Crystal, Symmetry, Functional, Elastic constant C44 [GPa], Poisson's ratio (Hill average), Longitudinal speed of sound in a polycrystal [km/s], Transverse speed of sound in a polycrystal [km/s], Elastic Debye temperature [K]
SnSiFe6Ge4, P6/mmm, MACE-MPA-0 (machine-learned potential), 59.29, 0.255, 5.560, 3.187, 430.4